Calculations on the (111) surface of δ-TiH2 (space group Fm-3m) (7.7 Å film) with LDA yield a workfunction of 4.63 eV.